Computed values

Q: What does r²SCAN give for LiPt2Sn (space group P6_3/mmc) ((0001) in-plane biaxial strain of +1.5%, no out-of-plane cell relaxation)?
A: The avg. NN distance rNN is 2.702 angstrom, the shortest Li nearest-neighbour distance is 2.707 angstrom and the longest Li bond length in the first coordination shell is 3.320 angstrom.

Q: What does GGA-PBE give for BaLaMn2O6 (space group P4/mmm) (no spin)?
A: The volume per atom is 11.7 Å³/atom.